r²SCAN predicts that an In atom (bonded to 6 O at 2.04 to 2.56 Å) in a-InGaZnO₄ (cooling rate 270 K/ps) (defect-free, quenched sample 2) (remark: such values missed their lab check, which had only other elements; a learned potential made the glass) has a ¹¹⁵In NQCC (C_Q) of -338 MHz and a quadrupole asymmetry parameter η of 0.43.